Within HSE, LuAgTeSe [P2/m] is found to have a calculated band gap of 1.37 eV. Within r2SCAN+rVV10, NbMoCo<sub>6</sub> [P4/mmm] is found to have a net magnetization of 0.66 μB per atom. Within evGW@r2SCAN, Ge<sub>2</sub>Sn<sub>3</sub>ZnO<sub>6</sub> [P4mm] (under 2 GPa pressure) is found to have a calculated lowest direct band-gap energy E<sub>dir</sub> of 1.838 eV. Within r2SCAN+D3(BJ), Xe [Fm-3m] is found to have a polycrystalline shear modulus in the Voigt-Reuss-Hill approximation of 1.85 GPa, a Young's modulus (Voigt–Reuss–Hill average) of 4.60 GPa, a C<sub>11</sub> of 4.43 GPa, a C<sub>12</sub> of 2.23 GPa and a C<sub>44</sub> of 2.63 GPa. AlGaN2 [P-3m1] was studied in PET-OMAD-S+D3(BJ) (machine-learned potential), where its cell volume per atom equals 8.7 Å3/atom. Rb<sub>2</sub>SnSeTe [P2<sub>1</sub>/m] was studied in HSE, where its refractive index at 589 nm equals 3.329, its k at 589 nm equals 0.836, its refractive index at 193 nm equals 1.451 and its k at 193 nm equals 1.289. Within BEEF-vdW, NbFe<sub>2</sub>Co<sub>8</sub> [C2/m] is found to have a density of states N(E) averaged over approximately E<sub>F</sub> ± 0.4 eV of 1.071 states/eV per atom, an electron spin polarization in an energy window around E<sub>F</sub> of -42.54 % and a largest atomic spin magnetic moment of 2.471 Bohr magnetons. Within rVV10, TiP<sub>4</sub> [Cmmm] is found to have a formation enthalpy of -0.30 eV per atom. Within HSE12s, MgV2O4 [Cmcm] (spins alternating (010) planes) is found to have a net magnetization of 0.00 μB per atom. Within GGA-PBEsol, WMo<sub>3</sub>N<sub>4</sub> [C2/m] is found to have a cell volume per atom of 9.8 Å3/atom. Within HISS, Ti<sub>3</sub>VTe<sub>6</sub> [R-3] is found to have a cell volume per atom of 27.5 Å3/atom. Sr3Au2Sn3Pb [P1] (P1 order with 50% unlike pairs) was studied in HSEsol (remark: doubtful: it includes the strain energy of another functional's geometry), where its total energy minus that of the Cm configuration in which 33% of pairs are unlike equals -5.975 meV per atom.